formula, space group, method, result
Rh2MnW, No. 123, DFT (r2SCAN), states at the Fermi level 0.77 per eV per atom
AuMoV2, No. 129, DFT (r2SCAN), field gradient Vzz (Mo) 3.75 ×10²¹ V/m²; field gradient's asymmetry (Mo) 0.00; quadrupole coupling size (Mo) 1.99 MHz; highest NQR line (Mo) 0.598 MHz
rubidium lead bromide, No. 62, r²SCAN+rVV10, mean Bader charge (Rb) 0.85 e; mean Bader charge (Pb) 1.18 e; mean Bader charge (Br) -0.68 e
HfTi5Al3, P63/mcm, DFT (r2SCAN), resistivity times mean free path along worst axis 28.2 ×10⁻¹⁶ Ω m²